Within N12-SX, Mg2CdHf3N6 (P31m) (remark: doubtful: it includes the strain energy of another functional's geometry) is found to have a mixing energy relative to MgHfN2 and CdHfN2 in the P3m1 structure of -2.381 meV per atom.